First-principles data

Task: estimate the DFT-PBEsol result for TiCaCl5 (space group #15) (+1.5% axial strain along [001] at fixed cross-section).
Answer: mean distance to the closest neighbouring atom 2.429 angstrom, shortest Ti–neighbor distance in the first coordination shell 2.337 angstrom and largest Ti–ligand distance in the first coordination shell 2.442 angstrom

Q: What does DFT-PBEsol give for PdAgCu2 (space group P4/mmm) (+1.5% biaxial strain in the (001) plane, other dimensions held)?
A: The mean distance to the closest neighbouring atom is 2.650 angstrom, the shortest Cu–neighbor distance in the first coordination shell is 2.650 angstrom and the largest Cu–ligand distance in the first coordination shell is 2.823 angstrom.

Q: What does DFT-PBE give for La2NiIn5Ga5 (space group I-4m2) (+1.6% biaxial strain in the (001) plane, other dimensions held)?
A: The mean distance to the closest neighbouring atom is 2.787 angstrom, the shortest Ni–neighbor distance in the first coordination shell is 2.654 angstrom and the largest Ni–ligand distance in the first coordination shell is 2.655 angstrom.

Task: estimate the DFT-PBEsol result for ScFeO3 (space group #155) (lattice parameters set to FeGaO3 values).
Answer: mean distance to the closest neighbouring atom 1.925 angstrom and mean Sc-site bond distance (CN = 6) 2.055 angstrom

Task: estimate the DFT-r2SCAN result for Ga2Cd3SnO8 (space group Cm) (on the lattice of Sc2Cd3SnO8).
Answer: mean distance to the closest neighbouring atom 2.068 angstrom and mean Ga-site bond distance (CN = 6) 2.170 angstrom

Task: estimate the DFT (LDA) result for an ultrathin sheet of Re2S3Se.
Answer: mean distance to the closest neighbouring atom 2.396 angstrom, thickness between the outermost atoms 3.411 angstrom, a-axis length 3.015 angstrom, cell length b 5.674 angstrom and mean Re-site bond distance (CN = 6) 2.426 angstrom

Task: estimate the DFT-PBEsol result for SnSi3 (space group #160) ((0001) biaxial strain, ε∥ = +1.5%, ε⊥ = 0).
Answer: mean distance to the closest neighbouring atom 2.444 angstrom, shortest Sn–neighbor distance in the first coordination shell 2.551 angstrom and largest Sn–ligand distance in the first coordination shell 2.612 angstrom

Q: What does PBE+D3(BJ) give for W4SSe7 (space group Pm) (+3.6% shear strain between [010] and [001])?
A: The mean distance to the closest neighbouring atom is 2.501 angstrom, the shortest Se–neighbor distance in the first coordination shell is 2.529 angstrom and the largest Se–ligand distance in the first coordination shell is 2.543 angstrom.